DFT results

Within RPBE, the Mo vacancy on Mo/Si-terminated A15 Mo3Si(211) (ideal bulk truncation, energetically most favorable termination) (remark: not checked against measurements; this ideal face wouldn't be stable in equilibrium) is found to have an effective formation energy (against the bulk, stoichiometric crystal at 300 °C) of 0.50 eV. Interstitial Au in AuAl (space group P21/m) (cell with β = 92°) was studied in r2SCAN meta-GGA (remark: not checked against measurements), where its effective formation energy (stoichiometric crystal at 300 °C) equals 1.83 eV. V_Os on the Os/Si-terminated (110) surface of CsCl-type OsSi (ideal, unreconstructed surface) was studied in r2SCAN meta-GGA (remark: not checked against measurements; uses lower magnetic states in which it wasn't relaxed; this ideal face wouldn't be stable in equilibrium), where its effective formation energy (against the bulk, stoichiometric crystal at 300 °C) equals 0.07 eV. The Si self-interstitial in tetragonal W5Si3 (space group I4/mcm, #140) was studied in DFT (PBEsol) (remark: not checked against measurements), where its effective formation energy (stoichiometric crystal at 300 °C) equals 5.22 eV. Within r2SCAN meta-GGA, a Sc vacancy defect in orthorhombic ScSi (space group Cmcm, #63) (remark: this method missed its lab check on diffusion in compounds) is found to have an effective formation energy (stoichiometric crystal at 300 °C) of 2.12 eV. Within RPBE, Cu–Al vacancy pair in orthorhombic Cu3Al (space group Pmmn, #59) (with b the longer of the a and b axes) (remark: the same calculation in r2SCAN missed its lab check on diffusion in compounds; its lowest form is 2 × Cu vacancy plus Cu on Al's site) is found to have an effective formation energy (stoichiometric crystal at 300 °C) of 2.03 eV. Substitutional Zr on the Al sublattice paired with a single Al vacancy in hexagonal Zr4Al3 (space group P6/mmm, #191) was studied in r2SCAN meta-GGA (remark: this method missed its lab check on diffusion in compounds; uses lower magnetic states in which it wasn't relaxed), where its effective formation energy (stoichiometric crystal at 300 °C) equals 2.77 eV. Within r2SCAN meta-GGA, the Al vacancy on Al-terminated θ-CuAl2(001) (ideal cut, lowest-energy termination) (remark: not checked against measurements) is found to have an effective formation energy (against the bulk, stoichiometric crystal at 300 °C) of 0.72 eV.